First-principles data

HSE06 gives orthorhombic Hg₄Rb₃KCs₄Te₄ (P222, orthorhombic) a formation energy referenced to the P4222 phases of CsRbHgTe and CsKHgTe of 2.206 meV per atom.
HSE06 gives Ca substituting for Sr (Ca_Sr) in tetragonal Al₄AgPt₃Sr₂ (P-4m2, tetragonal) (1 in every 8 substituted) a substitutional energy of -0.15 eV.
HSE06 predicts that the (11-20) surface of Sc4GaAlN2 (P-6m2) (4.8 Å film) (remark: doubtful: it includes the strain energy of another functional's geometry) has a surface energy σ of 1.62 J/m^2.
PBEsol+D3 predicts that a (010) slab of AlAg₂F₅ (~14 Å thick, indexed on the ordered crystal's axes) has an ionisation energy of 6.78 eV.